Computed values

lutetium borate in C2/c, temperature: 300 / Boltzmann equation in PET-MAD, on a structure that the potential relaxed and DFT didn't / off-diagonal fraction κ$_{OD}$/κ$_L$ at 300 K (phonon Boltzmann transport, MLFF) 9.35 % / four-phonon scattering fraction for heat-carrying phonons at 300 K (BTE, MLIP) 9.8 % / mean free path above which phonons carry half of the heat at 300 K (Boltzmann transport, machine-learned potential) 53.7 nm / aa component of the lattice thermal conductivity tensor at 300 K (phonon Boltzmann equation, ML interatomic potential) 4.14 W m-1 K-1 / MLIP-BTE κ$_l$ ∥ b at 300 K 3.53 W m-1 K-1 / MLIP-based BTE lattice thermal conductivity along c at 300 K 4.72 W m-1 K-1
Ca2ScIn2GaO8 in Pmc21 / hybrid DFT (HSE06) / calculated min. direct gap 4.49 eV / crystallographic density D$_x$ 5.58 g/cc / energy relative to the most stable decomposition products 32 meV per atom
Hf$_3$TeS$_5$ in P31m / r²SCAN+rVV10 / net spin moment 0.0 Bohr magnetons per atom
KCa$_3$GaAl$_2$Ge$_3$O$_{14}$ in P1 / r²SCAN+rVV10 / net spin moment 0.0 Bohr magnetons per atom